## Zr2ZnSi [Amm2]
r2SCAN results
average interband dielectric loss factor ε″ over the 800–2500 nm band: 22

## Y3AuIn3Ge2 [P-62m]
r2SCAN results
number of 4d electrons per yttrium atom in filled states: 2.1
normalized first moment of the occupied Y 4d projected density of states about EF: -2.57 eV
number of 5d electrons per gold atom in filled states: 9.5
normalized first moment of the occupied Au 5d projected density of states about EF: -5.70 eV
number of 5s electrons per indium atom in filled states: 1.1
normalized first moment of the occupied In 5s projected density of states about EF: -6.33 eV